PdTiSi$_2$ (No. 31); GGA-PBEsol; formation energy per atom -0.5 eV/atom
LaGaAs$_2$ (No. 156), external pressure of 4 GPa; GGA-PBE; lattice parameter a 4.203 Å; lattice parameter c 7.573 Å; calculated density 5.137 g/cc; mean nearest-neighbor separation 2.562 Å; average distance from the La site to its 4 nearest neighbors 2.848 Å
Fe$_2$CoNi (No. 10); GGA-PBE; net magnetic moment μ 1.9 μ_B/atom
LiO$_4$I (No. 88); r2SCAN meta-GGA (remark: doubtful); directional harmonic mean hole mass ⟨1/m$_h$*⟩⁻¹ 2.721 m_e
ordered SnS$_{0.5}$Se$_{0.5}$ (No. 31), -0.5% strain applied along the [001] axis; rev-vdW-DF2; distance from sulfur to the furthest atom in its first coordination sphere 2.717 Å; strain averaged over the two transverse directions 0.133 %
Re2STe3 (P-3m1); PET-OMAD-S (machine-learned potential) (remark: doubtful: it includes the strain energy of another functional's geometry); formation energy per atom 0.1 eV/atom
SnO (No. 31); PBE+D3(BJ); lowest zone-center optical phonon frequency (negative if imaginary) 95.77 cm^-1
LaGeAlTiO$_6$ (No. 216); SevenNet-0 (machine-learned potential); formation energy per atom -2.7 eV/atom